{"formula": "Ir3Pt", "sg": "Pmmn", "case": "(010) surface, 7.7 Å film", "xc": "PBEsol", "electronic density of states near the Fermi level (within about 0.2 eV) [states/eV per atom]": 1.356}
{"formula": "hexagonal GaTe", "sg": "No. 194", "xc": "optB86b-vdW", "remark": "doubtful", "electronic density of states near the Fermi level (within about 0.2 eV) [states/eV per atom]": 0.019}